Computed values

Compound; Space group; Method; Remark; Result
C6H8BKN4; Cmc2_1; HSE06; -; "calculated direct band gap 5.83 eV; calculated band gap with SOC 5.76 eV"
RbGaAs; C2/m; r2SCAN+rVV10; -; calculated direct band gap 0.89 eV
MnIn2SbO8; Cmmm; HSE06; -; calculated direct band gap 0.46 eV
Na3LaHo2Se6; C2/m; r2SCAN+rVV10; 4f levels left out; calculated direct band gap 2.67 eV